DFT results

| crystal | symmetry | case | theory | mean transverse strain [%] |
|---|---|---|---|---|
| Zr<sub>3</sub>Pd<sub>5</sub> | P4/mmm | ε_[110] = +0.75%, uniaxial | r2SCAN meta-GGA | -0.197 |
| V<sub>5</sub>MnSi<sub>2</sub> | P-4m2 | ε_[001] = +0.75%, uniaxial | r2SCAN meta-GGA | -0.148 |
| Pb5SnSe6 | P-3m1 | +2% uniaxial strain along [0001] | HSE06 hybrid DFT | -0.653 |
| Co<sub>4</sub>Pd<sub>3</sub>Ni<sub>3</sub> | P3m1 | ε_[11-20] = -1%, uniaxial | DFT (PBEsol) | 0.296 |
| UReB<sub>3</sub> | P6<sub>3</sub>/mmc | ε_[11-20] = +1.6%, uniaxial | r2SCAN meta-GGA | -0.299 |
| CdAl<sub>4</sub>Sb<sub>4</sub>Se | R3m | ε_[11-20] = +1.2%, uniaxial | HSE06 hybrid DFT | -0.310 |
| Co3Si | P63/mmc | +1% uniaxial strain along [0001] | r2SCAN meta-GGA | -0.223 |
| In<sub>3</sub>AlP<sub>4</sub> | R-3m | ε_[0001] = -1.5%, uniaxial | r2SCAN meta-GGA | 0.515 |